Computed values

zinc-blende AsGa (space group F4̄3m), 2 GPa by GGA-PBEsol -> mean lattice thermal conductivity at 300 K 41.34 W/(m K), mean lattice thermal conductivity at 300 K with a single isotope of each element 42.32 W/(m K) [experimental value: AsGa (F-43m) at ambient pressure: thermal conductivity 0.46 W/(cm K), or 46 W/(m K) (high resistivity)]